r2SCAN+D3(BJ) predicts that I substituting for S (site 2 of 2) in 3R-MoS2 (R3m) (1 in 32) has a net spin magnetic moment per cell of 1 Bohr magnetons and a largest local spin magnetic moment μ_spin of 0.218 Bohr magnetons.
rVV10 gives a neutral vacant Pt site (Va(Pt)) (site 1 of 2) in TiSnPt2S8 (No. 156) (36-atom host supercell) (remark: doubtful: the moment doesn't fit the electron count, so bands are partly filled on this k-mesh) a net spin magnetic moment per cell of 2.75 Bohr magnetons and a largest local spin magnetic moment μ_spin of 0.401 Bohr magnetons.
LDA+U gives a substitutional Cl impurity at the O site (Cl(O)) (site 1 of 4) in CoP2O7 (No. 5) (on 1 of 21 sublattice sites) a net spin magnetic moment per cell of 14 Bohr magnetons and a largest local spin magnetic moment μ_spin of 3.161 Bohr magnetons.
DFT-PBEsol gives a substitutional Pb impurity at the Ir site (Pb(Ir)) in a sheet of IrSF (on 1 of 12 sublattice sites) a net spin magnetic moment per cell of 1 Bohr magnetons and a largest local spin magnetic moment μ_spin of 0.080 Bohr magnetons.